Calculated properties

rVV10 gives Ge4STeSe2 (Pm, No. 6) (remark: doubtful: the cell and its end members may not have kept one structure) an energy of mixing from Ge4SSe3 and Ge4STe3 in the Pm structure of 16.96 meV/atom.